Simulation summary

[PBEsol on r2SCAN+rVV10 geometries] (001)-oriented polar orthorhombic Hf₀.₅Zr₀.₅O₂ (space group Pca2_1) between short-circuited (110)-oriented tungsten electrodes, 8 cation planes thick, ordered alloy, bcc W strained to fit the film, abrupt single-domain model, polarization counted from cubic fluorite, with 1/2 O removed and 1/2 F added for each outermost cation at its top interface, polarized toward the top interface (remark: not checked against measurements; includes any change in the interface's reconstruction): energy change from the stoichiometric interface (relative to O2 and F2 at 0 K, uncorrected) = 0.41 eV per O replaced